First-principles data

| formula | symmetry | case | theory | result |
|---|---|---|---|---|
| BiF$_5$Mg | C2/c, #15 | - | DFT-r2SCAN | ε$_s$ 11.7 |
| ordered In$_{1.75}$Ga$_{0.25}$O$_3$ | C2/c, #15 | n-type carriers | r2SCAN + SOC | thermoelectric power at 600 K and a carrier density of 1e+18 cm⁻³ -383 μV K⁻¹; thermoelectric power at 600 K and a carrier density of 1e+19 cm⁻³ -195 μV K⁻¹; thermoelectric power at 600 K and a carrier density of 1e+20 cm⁻³ -62 μV K⁻¹ |
| F$_6$GaH$_8$N$_2$Na | Fm$\bar{3}$m, #225 | - | DFT-r2SCAN | E$_f$ -1.63 eV atom⁻¹ |
| CoGeS | P21/c | - | HSE06 + SOC | thermoelectric power of the undoped crystal at 300 K with density-of-states scattering 632 μV K⁻¹; thermoelectric power of the undoped crystal at 600 K with density-of-states scattering 333 μV K⁻¹; thermoelectric power of the undoped crystal at 900 K with density-of-states scattering 232 μV K⁻¹ |
| F$_6$FeLiRb$_2$ | Fm$\bar{3}$m, #225 | - | r2SCAN+U | Rb RMS displacement per axis at 0 K 0.047 Å; Li RMS displacement per axis at 0 K 0.110 Å; Fe RMS displacement per axis at 0 K 0.042 Å; F RMS displacement per axis at 0 K 0.065 Å |
| Ag$_2$O$_4$Te | C2/m, #12 | for T = 600 K | DFT-r2SCAN | v$_{median}$ of heat carriers along the axis of largest κ 3.0 km/s; median lifetime of the phonons responsible for heat conduction along the easiest heat-flow direction 0.58 ps |
| CdCl$_2$O$_2$Pb$_2$ | C2/m, #12 | for T = 300 K | r2SCAN+rVV10 | phonon thermal conductivity in the a direction inside one 100 nm grain 1.5 W/m-K; intragrain lattice thermal conductivity along b for a grain size of 100 nm 2.5 W/m-K; c-axis lattice thermal conductivity of a single 100 nm grain 0.97 W/m-K |
| zinc-blende InAs | F-43m | holes | HSE06 + SOC | thermoelectric power at 300 K and a carrier density of 1e+18 cm⁻³ 436 μV K⁻¹; thermoelectric power at 300 K and a carrier density of 1e+19 cm⁻³ 244 μV K⁻¹; thermoelectric power at 300 K and a carrier density of 1e+20 cm⁻³ 95 μV K⁻¹; thermoelectric power at 300 K and a carrier density of 1e+21 cm⁻³ 38 μV K⁻¹ |